gaseous TeCl(OtBu)⁻, doublet, anion of: (tert-butoxo)chlorotellurium by ωB97X-D3(BJ) -> Te Hirshfeld charge 0.00 e, Cl Hirshfeld charge -0.57 e, total Hirshfeld charge of the OC(CH₃)₃ fragment -0.42 e, Hirshfeld ρs(Te) 0.82, Hirshfeld ρs(Cl) 0.05, Hirshfeld spin population of the tert-butoxy group 0.13